Computed values

- P(CF3)⁻ + CF3 channel of dissociative attachment to P(CF3)2 in the gas phase: CCSD(T)//ωB97X-D3(BJ) (remark: not checked against measurements) thermodynamic threshold energy at 0 K 0.93 eV
- the gas-phase dissociative ionization e⁻ + La(NMe2)2(OH) → La(NMe2)(OH)⁺ + NMe2 + 2 e⁻: CCSD(T)//ωB97X-D3(BJ) (remark: not checked against measurements) thermodynamic threshold energy at 0 K 8.10 eV
- gas-phase dissociative electron attachment e⁻ + PMe2Ph → PMePh + CH3⁻: CCSD(T)//ωB97X-D3(BJ) (remark: not checked against measurements) thermodynamic threshold energy at 0 K 2.90 eV
- gas-phase ion-pair formation e⁻ + Ti(NHtBu)(OMe)3 → Ti(NHtBu)(OMe)2⁺ + OCH3⁻ + e⁻: ωB97M-V//ωB97X-D3(BJ) (remark: not checked against measurements) thermodynamic threshold energy at 0 K 8.80 eV
- gas-phase dissociative ionization e⁻ + AcOnBu → CH3CH2CH2CHOC(O)CH3⁺ + H + 2 e⁻, parent molecule: butyl acetate: CCSD(T)//ωB97X-D3(BJ) thermodynamic threshold energy at 0 K 10.66 eV
- the gas-phase dissociative electron attachment e⁻ + LaPhCl2 → LaCl2 + Ph⁻: PBE0-D3(BJ)//ωB97X-D3(BJ) (remark: not checked against measurements) thermodynamic threshold energy at 0 K 2.35 eV
- the gas-phase dissociative ionization e⁻ + Hf(CF3)(NMe2)3 → Hf(CF3)(NMe2)2 + NMe2⁺ (rearranged) + 2 e⁻: B2GP-PLYP-D3(BJ)//ωB97X-D3(BJ) (remark: not checked against measurements) thermodynamic threshold energy at 0 K 10.20 eV
- the gas-phase dissociative electron attachment e⁻ + MnCp(CO)2(PF3) → MnCp(CO)(PF3)⁻ + CO: r2SCAN-D4//ωB97X-D3(BJ) (remark: not checked against measurements; the double hybrid and the other functionals disagree) thermodynamic threshold energy at 0 K 0.76 eV
- gas-phase dissociative electron attachment e⁻ + S(NHMe)(NEtMe) → S(NHMe)⁻ + NEtMe: B2GP-PLYP-D3(BJ)//ωB97X-D3(BJ) (remark: not checked against measurements) thermodynamic threshold energy at 0 K 1.02 eV
- gas-phase reaction e + SnF4(OH2) → H2O⁺ + SnF4 + 2e: CCSD(T)//ωB97X-D3(BJ) (remark: not checked against measurements) thermodynamic threshold energy at 0 K 13.23 eV
- gas-phase dissociative electron ionization AlCl2(hmds) + e⁻ → AlCl2⁺ + hmds + 2 e⁻, hmds: bis(trimethylsilyl)amido: B2GP-PLYP-D3(BJ)//ωB97X-D3(BJ) (remark: not checked against measurements) thermodynamic threshold energy at 0 K 12.75 eV
- gas-phase electron-impact dissociative ionization Nb(SiH3)Cl4 + e⁻ → Cl⁺ + Nb(SiH3)Cl3 + 2e⁻: CCSD(T)//ωB97X-D3(BJ) (remark: not checked against measurements) thermodynamic threshold energy at 0 K 16.24 eV